Within r2SCAN, the (0001) facet of Al8ScY3 (R3m, #160) (terminated by 3 Al, with Y and Al beneath) is found to have an E_vac − E_F of 4.4 eV.